[kinetic Monte Carlo on the mean of r2SCAN and BEEF-vdW] oxygen adlayer formed by exposing Ti(0001) to 1000 langmuirs of O2 at 250 K (remark: a bulk oxide is more stable): O_ads coverage = 1 ML
[kinetic Monte Carlo on the mean of r2SCAN and BEEF-vdW] oxygen adlayer formed by exposing Os(0001) to 3 langmuirs of O2 at 350 K: O_ads coverage = 0.29 ML